We ran PBEsol on Mg6AgAl (Fmmm, No. 69) and found that its density is 2.856 g/cm³, its mean distance to the nearest neighbour is 2.963 Å and its mean distance from Al to its 12 nearest neighbours is 2.975 Å.
We ran r2SCAN on TaTiV3Cu (R3m, No. 160) and found that its density is 8.538 g/cm³, its mean distance to the nearest neighbour is 2.586 Å, its mean distance from Ti to its 16 nearest neighbours is 2.947 Å and its mean distance from Ta to its 16 nearest neighbours is 2.945 Å.